Computed values

monoclinic WMo2SnTe8 [Pm, #6], isolated sheet, 1 layer by LDA => near-Fermi-level density of states (DOS, window half-width ≈ 0.2 eV) 0.453 states/eV per atom